Calculated properties

Compound	Space group	Theory	Result
BaCuSnGe2	I4mm	r2SCAN	crystallographic density D_x 6.643 g cm⁻³; nearest-neighbor distance averaged over all atoms 2.759 angstrom; unit-cell edge length a 4.699 angstrom; c 10.52 angstrom; mean bond length between the Cu site and its 5 nearest neighbours 2.576 angstrom
Y5SbAs4	Immm	r2SCAN	crystallographic density D_x 5.588 g cm⁻³; nearest-neighbor distance averaged over all atoms 2.915 angstrom; unit-cell edge length a 4.162 angstrom; b 5.918 angstrom; c 20.90 angstrom; mean bond length between the As site and its 6 nearest neighbours 2.936 angstrom